| compound | space group | case | theory | remark | electron effective mass [electron masses] | measured |
|---|---|---|---|---|---|---|
| fcc Ar | Fm-3m | at 1.5 GPa | sX-LDA | - | 0.52 | Ar (solid, Fm-3m) at ambient pressure: electron mass = 0.5 m_e (from Wannier series of Xe impurity, impurity exciton spectra) |
| AlNaAsH | P6$_{3}$mc | - | EV93 | - | 0.36 | - |
| high-temperature WLa$_{2}$O$_{6}$ | - | - | r²SCAN+rVV10 | - | 1.47 | - |
| MgPbMn₂Te₄ | R3m | - | DFT-r2SCAN | not the ground state | 0.71 | - |
| AlBNP | C2/m | 5 GPa | rev-vdW-DF2 | - | 0.50 | - |
| C$_{23}$H$_{6}$F$_{10}$O$_{2}$S$_{2}$ | P$\bar{1}$ | 2 GPa | HISS | doubtful | 4.13 | - |
| ordered ZnSe$_{0.2}$Te$_{0.8}$ | Cm | - | DFT (LDA) | - | 0.08 | - |
| krypton (Kr) | Fm$\bar{3}$m | (111) in-plane biaxial strain of +1% | PBEsol+D3(BJ)+SOC | - | 0.53 | unstrained Kr (solid, Fm-3m): electron mass = 0.5 m_e (from Wannier series of methyl iodide impurity, impurity absorption spectra) |
| CaBePH | P3m1 | - | PBEsol+D3(BJ) | - | 0.73 | - |
| SnPb$_{3}$SeTe$_{2}$S | Fmm2 | - | DFT-r2SCAN | - | 0.15 | - |
| ZnSr$_{3}$O$_{4}$ | Amm2 | - | vdW-DF3-opt2 | - | 0.38 | - |
| MnCaBaO$_{4}$ | Fmm2 | - | DFT-r2SCAN | doubtful | 0.40 | - |
| AlInPAs | P3m1 | - | DFT-HSE06 | - | 0.14 | - |
| BiYO$_{2}$Se | Cmcm | (100) in-plane biaxial strain of -1.2% | DFT-PBEsol | - | 0.54 | - |
| h-boron nitride | P6$_{3}$/mmc | (0001) in-plane biaxial strain of -3% | r²SCAN+rVV10 | - | 0.54 | - |
| Tl$_{3}$Cs$_{2}$I$_{2}$Br$_{3}$ | C2/m | - | DFT-r2SCAN | - | 0.89 | - |
| Bi$_{6}$TeO$_{12}$ | R$\bar{3}$ | - | HLE16 | - | 1.56 | - |
| 6H-SiC | P63mc | +2.25% shear strain between [1-100] and [11-20] | DFT-r2SCAN | - | 0.49 | unstrained SiC (6H, P63mc): electron mass = 0.61 m_e |
| K$_{4}$Cs$_{2}$I$_{5}$Br | Amm2 | +5.4% [001]/[010] shear strain | DFT-r2SCAN | - | 0.37 | - |
| BiYO$_{4}$ | I4$_{1}$/amd | (001) in-plane biaxial strain of -0.8% | DFT-PBEsol | - | 0.23 | - |
| GaAlP2 | P-4m2 | at 2 GPa | DFT (LDA) | - | 0.39 | - |
| C6H5BrN2 | P-1 | - | rVV10 | doubtful | 5.54 | - |
| titanite-type CaGe$_{2}$O$_{5}$ | C2/c | +2.4% biaxial (100) strain at constant perpendicular cell length | DFT-PBEsol | - | 0.32 | - |
| NaAgO2 | Cmcm | - | DFT-r2SCAN | - | 0.76 | - |